* am-InGaZnO4, O atom (neighbours Ga at 1.84 Å (which has 4 O), Zn at 1.99 Å (4 O), In at 2.16 Å (5 O); 2.35 Å from the defect) at an O vacancy holding one H (charge +1; as H on metal; the missing O was bonded to 1 In, 1 Ga and 2 Zn; nearest metals Zn at 2.1 Å, Ga at 2.1 Å, In at 2.1 Å, Zn at 2.3 Å and Zn at 3.3 Å): HSE06 on r2SCAN geometries (remark: such values missed their lab check; a learned potential made the glass; the sign means little, as η is near 1) ¹⁷O quadrupole coupling C_Q (eQV_zz/h) 5.06 MHz, electric field gradient asymmetry parameter 0.80